Simulation summary

Formula  Space group  Method  Electron effective mass [mₑ]
Mg$_{2}$SiGeSb$_{4}$  I$\bar{4}$  r2SCAN+rVV10  0.37
InAl$_{3}$P$_{2}$Sb$_{2}$  P$\bar{4}$m2  LAK  0.23